B3LYP-D4/C-PCM with no outer waters run on [Cu(C3H2O4)2(H2O)]2− in water, square pyramidal, doublet, ligand bound by 4 carboxyl O; ligand, in any protonation state: malonate finished: O–H bond length of the H with the most positive partial charge = 0.970 Å, zero-point energy = 346.3 kJ/mol, CN_Cu = 5
DFT-PBEsol run on pseudomorphic Ti on Hf(0001) (remark: the same calculation in r2SCAN+rVV10 missed its lab check on wetting) finished: layer 1 addition energy per atom, relative to the equilibrium bulk metal (negative: wets) = 0.20 eV, differential formation energy per atom of monolayer 2 (reference: unstrained bulk metal) = 0.10 eV, differential formation energy per atom of monolayer 3 (reference: unstrained bulk metal) = 0.15 eV, γ(1 ML/substrate) − γ(bare substrate), with μ_metal = E_bulk = 0.38 J/m^2, per-atom atomization energy of the first adsorbed monolayer, to free atoms and the bare substrate = 5.62 eV, energy per atom for the first ML to go subsurface, under the outermost substrate layer = -0.10 eV
DFT-r2SCAN run on In-Ga-Zn oxide (amorphous, 1:1:2 metal atomic ratio), O atom (neighbours Zn at 1.94 Å (which has 3 O), Ga at 1.97 Å (4 O), Zn at 2.00 Å (4 O), Zn at 2.06 Å (4 O); 2.47 Å from the defect) at an O vacancy (charge +1; the missing O was bonded to 2 In and 2 Zn; nearest metals Zn at 1.8 Å, In at 2.2 Å, In at 2.5 Å, Zn at 2.6 Å and Ga at 3.3 Å) (remark: not checked against measurements; a learned potential made the glass; this form is never the stable one in HSE06) finished: isotropic ¹⁷O hyperfine constant a_iso = -52.1 MHz, ¹⁷O hyperfine coupling Axx (smallest-magnitude principal value) = -45.8 MHz, ¹⁷O HFC tensor principal value of intermediate magnitude = -46.0 MHz, principal ¹⁷O HFCC (largest in magnitude) = -64.6 MHz
optB88-vdW//rev-vdW-DF2 run on dissociation of adsorbed BF3 into adsorbed BF2 and F on Mo(321) (remark: not checked against measurements) finished: ΔEr (each adsorbed species calculated separately) = -0.56 eV
LAK + defect scattering theory run on orthorhombic zirconium monosilicide (space group Cmcm), interstitial N atom (N_i) (remark: not checked against measurements; another form has nearly the same energy) finished: average residual resistivity per at.% over crystal directions, dilute limit = 46.9 μΩ cm per at.%
r2SCAN ΔSCF on r2SCAN+rVV10 geometries run on pristine Ru(0001), C atom (bonded to 3 H and N; one of 6 alike) of intact adsorbed Al(NMe2)3, surface concentration Γ = 0.99 nm⁻² (remark: its lab check passed, but had no case like this) finished: BE(C 1s) relative to the Fermi edge with single-line experimental calibration = 285.45 eV
PBEsol ΔSCF on r2SCAN+rVV10 geometries run on α-cristobalite SiO2(101) surface with 4.9 single silanol groups per nm², Al atom (in C4H9AlO; bonded to O and C, and to 2 O of the surface) of the adsorbed product of the step O-AlMe(OiPr)* + H → O-AlMe(OCMe2)* + H2 (earlier: AlMe2(OiPr) monomer binds at O-H and loses Me as CH4), surface concentration Γ = 0.61 nm⁻² (remark: its lab check passed, but had no case like this; its calibration, in a metal, may not carry over; the product may have lower forms) finished: EB(Al 2p3/2) (adsorbate-free surface E_vac = 0, calibrated to one experimental line) = 79.39 eV
LAK on r2SCAN geometries run on amorphous In-Ga-Zn oxide (In:Ga:Zn = 10:1:1), O atom (bonded to 3 In and 1 Ga; 3.09 Å from the defect) at interstitial H (charge +1; as a hydroxyl; nearest metals In at 2.5 Å, In at 2.6 Å, Zn at 2.8 Å, In at 3.1 Å and Ga at 3.3 Å) (remark: such values missed their lab check; a learned potential made the glass; the sign means little, as η is near 1) finished: nuclear quadrupole coupling constant C_Q of ¹⁷O = 2.11 MHz
rev-vdW-DF2 run on bare α-Al2O3(0001), ordered monolayer of the phosphonic acid C12H27O3P (R-PO(OH)2 → RPO3H* + H*, R = dodecyl, H* on a surface anion), 3.41 molecules per nm², 2 per cell (remark: this kind of calculation missed its lab check; such tilts were far too large; protons moved, so the layer isn't quite the equation's product; includes a rearrangement of the surface) finished: mean tilt angle θ of the tails relative to the surface normal = 53 deg
r2SCAN-D4//ωB97X-D3(BJ) run on gas-phase DEA channel GaH2(NH2) + e⁻ → GaH2 + NH2⁻ (remark: not checked against measurements) finished: thermochemical reaction threshold ΔE(0 K) = 3.26 eV
DFT-r2SCAN run on a-InGaZnO4 at a low density of 4.75 g/cm³, O atom (bonded to 1 In, 1 Ga and 1 Zn; 2.95 Å from the defect) at interstitial H (charge -1; as H on metal; nearest metals Zn at 1.7 Å, In at 2.1 Å, Zn at 2.9 Å, In at 2.9 Å and Ga at 3.3 Å) (remark: not checked against measurements; a learned potential made the glass; usually not the lowest form at this charge; without the cell's charged background, about 0.2 eV higher per unit of positive charge; with the core hole its sign may differ) finished: O 1s binding energy shift in the initial-state approximation, relative to the O mean in the pristine film = 0.14 eV, initial-state O 1s core-level binding energy shift relative to the same atom in the defect-free structure = -0.38 eV
r2SCAN+rVV10 run on a vacancy of O at the 180° domain wall on (010) in polar orthorhombic (Pca21) HfO2, with the tetragonal pattern reversed and the polar layers in register, which is locally Pbca, charge +2, defect at (0.25, 0.25, 0.25) of the non-polar parent's cell, 4-fold O site, one defect per 53 Å² of wall (remark: not checked against measurements; uncorrected for its images' field, which can attract the wall) finished: abs(ΔE) between the two domains = 0.000 eV
DFT (LDA) run on CaZrO3 (4H), relaxed to zero stress (remark: not checked against measurements; the 4H hexagonal cell's phonons weren't tested) finished: E_rel (perovskite reference) = 576.4 meV per formula unit
DFT-r2SCAN run on triclinic Hf3Ni7 (space group P-1), r2SCAN-optimized geometry with lattice parameters a < b < c finished: ρ0λ from the directionally averaged conductivity in the constant-mean-free-path approximation = 21.5 ×10⁻¹⁶ Ω m²
r2SCAN ΔSCF on r2SCAN+rVV10 geometries run on 2×1-reconstructed Si(100) slab with both atoms of every dimer singly H-terminated, C atom (in C5H13O2Si; bonded to 3 H and O; one of 2 alike) of the adsorbed product of the step Si-H* + Si(nPr)(OMe)3 → Si-Si(nPr)(OMe)2* + MeOH, surface concentration Γ = 0.85 nm⁻² (remark: its lab check passed, but had no case like this; the product may have lower forms) finished: EB(C 1s) (adsorbate-free surface E_vac = 0, calibrated to one experimental line) = 290.91 eV
ωB97M-V//ωB97X-D3(BJ) run on gaseous MoCp2Br2, name: dibromobis(cyclopentadienyl)molybdenum (remark: not checked against measurements) finished: VIE = 6.90 eV, adiabatic ionization energy (AIE) = 6.72 eV, VEA = 0.37 eV, EA_ad (anion is a loosely bound fragment complex) = 1.87 eV, vertical detachment energy of the anion (weakly bound fragments) = 3.38 eV
DFT-PBEsol run on cubic copper (space group Fm-3m), under (111)[11-2] shear, all other stress components relaxed (remark: the same calculation in r2SCAN missed its lab check) finished: theoretical shear strength at the first true-stress peak = 2.49 GPa
detailed balance with unit sticking on r2SCAN+rVV10//rev-vdW-DF2 run on H2 adsorbed on the Hf/N termination of HfN(100) (remark: the same calculation in rev-vdW-DF2 missed its lab check on binding energies; the program warned about an electronic state) finished: log10 k_des(200 °C) in s⁻¹ = 11.7, log10 k_des(300 °C) in s⁻¹ = 11.9, log10 k_des(400 °C) in s⁻¹ = 12.1
PBEsol on r2SCAN+rVV10 geometries run on a free-standing (001) film of 6 cation layers cut from polar orthorhombic (Pca21) Hf0.5Zr0.5O2, polar axis c, Hf and Zr in alternate planes, with 1 × (F⁻ added on the positive face and O replaced by F on the negative face) per 26 Å² cell (remark: not checked against measurements; rough, as the bare film leaves this phase) finished: per-pair energy of placing charges on the bare film's surfaces by reaction with HF and elimination of H2O (negative means energetically favourable) = -1.732 eV
r2SCAN+rVV10//rev-vdW-DF2 run on cyclo[CH2CHCHCHCHCHCHCH] adsorbed on Si-terminated PtSi(011) (axes b < a < c) (remark: the same calculation in rev-vdW-DF2 missed its lab check) finished: E_f (vs. CH4(g), H2(g)) = 8.39 eV
DFT-PBEsol run on cubic nickel (space group Fm-3m), under (110)[1-10] shear, all other stress components relaxed finished: shortest Ni–Ni bond length at peak stress among bonds present in the unstrained crystal = 2.38 Å, d_max(Ni–Ni) at peak stress over the neighbour pairs of the undeformed lattice = 2.59 Å
r2SCAN-D4//PBE0-D3(BJ) run on the gas-phase reaction SnCl(NMe2)3 → SnCl(NMe2)2 + NMe2 (remark: not checked against measurements) finished: BDE at 298 K = 179.4 kJ/mol
ωB97M-V//ωB97X-D3(BJ) run on electron-attachment-induced fragmentation of vapor-phase AlCl2(SH) into AlCl(SH)⁻ and neutral Cl (remark: not checked against measurements) finished: thermochemical reaction threshold ΔE(0 K) = 2.82 eV
DFT-r2SCAN run on In-Ga-Zn oxide (amorphous, 5:1:6 metal atomic ratio), O atom (neighbours Ga at 1.86 Å (which has 4 O), Zn at 1.96 Å (4 O), In at 2.15 Å (5 O), Zn at 2.29 Å (4 O); 2.83 Å from the defect) at an O vacancy (charge +2; the missing O was bonded to 1 In, 1 Ga and 2 Zn; nearest metals In at 2.2 Å, Zn at 2.6 Å, Zn at 2.8 Å, Ga at 2.9 Å and Zn at 3.0 Å) (remark: not checked against measurements; a learned potential made the glass; the structure isn't a minimum in HSE06; without the cell's charged background, about 0.2 eV higher per unit of positive charge; with the core hole its sign may differ) finished: O 1s binding energy shift in the initial-state approximation, relative to the O mean in the pristine film = 0.63 eV, initial-state O 1s core-level binding energy shift relative to the same atom in the defect-free structure = 0.47 eV
DFT-r2SCAN run on Cu2O (space group Pn-3m), Cl on O's site next to a vacancy of O, charge -1, atom: O with 4 Cu at 1.82 to 1.90 Å, 4.2 Å from the defect finished: ground-state partial charge on oxygen from Bader analysis = -1.09 e, shift in the QTAIM atomic charge of O from its value in the defect-free crystal = 0.01 e
rev-vdW-DF2 run on the reaction SiN(CH3)2* + H* → HN(CH3)2* + Si* on Si-terminated TaSi2(10-12) (remark: the saddle is only one stage's, and another may be higher; DFT didn't follow the whole path) finished: N–Si distance in the transition state, breaking bond = 3.06 Å, length of the forming N-H bond in the transition state = 1.03 Å, absolute value of the transition-state imaginary frequency, frozen slab = 70 cm-1, net Bader charge of the adsorbate at the transition state = -0.01 e, zero-point energy correction to the forward activation energy = 0.10 eV
HSE06 + Boltzmann transport with a constant mean free path run on orthorhombic Ru2Si (space group Pnma), r2SCAN-relaxed structure, b < a < c (remark: the same calculation in r2SCAN missed its lab check) finished: single-band carrier concentration at 295 K from the absolute value of the mean RH = 8.99 ×10²² cm⁻³, Hall mobility per nm of mean free path at 295 K = 0.544 cm2/V·s
DFT-r2SCAN run on In-Ga-Zn oxide (amorphous, 3:1:1 metal atomic ratio), In atom (bonded to 5 O; 2.86 Å from the defect) at an O vacancy (charge +2; the missing O was bonded to 2 In and 2 Zn; nearest metals Zn at 2.2 Å, Zn at 2.7 Å, In at 2.9 Å, Ga at 3.1 Å and Ga at 3.1 Å) (remark: not checked against measurements; a learned potential made the glass; without the cell's charged background, about 0.2 eV higher per unit of positive charge; with the core hole its sign may differ) finished: In 1s binding energy shift in the initial-state approximation, relative to the In mean in the pristine film = 0.49 eV, initial-state In 1s core-level binding energy shift relative to the same atom in the defect-free structure = 0.12 eV
PBE0-D3(BJ) on r2SCAN+rVV10 geometries run on sp²-bonded a-BN, one Ne atom, bottleneck site of one supercell, within a ring formed by 6 B and 6 N atoms, centred 1.88 Å from the closest atom of the undistorted network, shortest contact Ne···B = 2.17 Å (remark: not checked against measurements; the glass is a bond-switching model) finished: permeation barrier (highest point on the lowest-barrier path through the glass, relative to the free gas) = 3.10 eV
PBEsol (partly with r2SCAN force constants) + T-matrix and Boltzmann transport run on B3 aluminum phosphide, N at the P position (NP), neutral, defect concentration 1 × 10²⁰ cm⁻³ (remark: the same calculation in r2SCAN missed its lab check) finished: mode-averaged phonon-defect scattering rate at 1 THz with only the interatomic force constants (IFCs) perturbed = 0.014 ns⁻¹, mode-averaged phonon-defect scattering rate at 1.5 THz with only the interatomic force constants (IFCs) perturbed = 0.15 ns⁻¹, mode-averaged phonon-defect scattering rate at 2 THz with only the interatomic force constants (IFCs) perturbed = 0.89 ns⁻¹, mode-averaged phonon-defect scattering rate at 3 THz with only the interatomic force constants (IFCs) perturbed = 11 ns⁻¹, mode-averaged phonon-defect scattering rate at 4 THz with only the interatomic force constants (IFCs) perturbed = 54 ns⁻¹, mode-averaged phonon-defect scattering rate at 6 THz with only the interatomic force constants (IFCs) perturbed = 160 ns⁻¹
scalar-relativistic CCSD(T) run on neutral S atom interacting with a neutral Ge atom in vacuum, energies in the center-of-mass system, classical scattering by the repulsive branch of the lowest state identified (remark: not checked against measurements) finished: elastic momentum-transfer cross section Qm at 100 eV = 3.36 Å², elastic momentum-transfer cross section Qm at 300 eV = 1.95 Å², elastic momentum-transfer cross section Qm at 1000 eV = 1.01 Å², elastic momentum-transfer cross section Qm at 3000 eV = 0.476 Å²
DFT-r2SCAN run on interstitial O in a stack with an a-HfO2 dielectric and Pt(111) top and bottom electrodes, interface #1, 1.7 Å from the electrode's outermost atomic layer, 9.9×10¹³/cm² (remark: one site in one model; the defect moves or rebonds away from this site) finished: Bader electron transfer from the defect to the electrode = -0.92, minimum bond length at the O atom (O–Pt bond) = 2.06 Å, charge state of the O atom by Bader charge partitioning = -1.19 e